Computed values

a free-standing (101) film of 8 cation layers cut from polar orthorhombic (Pca21) ZrO2, polar axis c, with 3 HCl taken up on each face per 37 Å² cell; r²SCAN+rVV10 (remark: not checked against measurements; it may have no barrier to the lower form; only metastable); average bond length in cation layer 1 from the positive polar surface: 2.243 Å; average bond length in cation layer 2 from the positive polar surface: 2.158 Å; average bond length in cation layer 3 from the positive polar surface: 2.126 Å; average bond length in cation layer 4 from the positive polar surface: 2.127 Å; average bond length in cation layer 5 from the positive polar surface: 2.142 Å; average bond length in cation layer 6 from the positive polar surface: 2.123 Å
8-cation-layer unsupported (010) slab of polar Pmn2_1 HfO2, indexed on a 3.4 × 5.1 × 3.8 Å cell, bare; r²SCAN+rVV10 (remark: not checked against measurements; it may have no barrier to the lower form; only metastable); ⟨d_bond⟩ in cation layer 1 from the surface (both faces averaged): 2.061 Å; ⟨d_bond⟩ in cation layer 2 from the surface (both faces averaged): 2.105 Å; ⟨d_bond⟩ in cation layer 3 from the surface (both faces averaged): 2.121 Å; ⟨d_bond⟩ in cation layer 4 from the surface (both faces averaged): 2.125 Å
freestanding Hf0.5Zr0.5O2 membrane with (011) faces and 12 cation layers, derived from the monoclinic P21/c polymorph, Hf and Zr in alternate planes, bare; r²SCAN+rVV10 (remark: not checked against measurements); ⟨d_bond⟩ in cation layer 1 from the surface (both faces averaged): 2.069 Å; ⟨d_bond⟩ in cation layer 2 from the surface (both faces averaged): 2.128 Å; ⟨d_bond⟩ in cation layer 3 from the surface (both faces averaged): 2.132 Å; ⟨d_bond⟩ in cation layer 4 from the surface (both faces averaged): 2.136 Å; ⟨d_bond⟩ in cation layer 5 from the surface (both faces averaged): 2.134 Å; ⟨d_bond⟩ in cation layer 6 from the surface (both faces averaged): 2.134 Å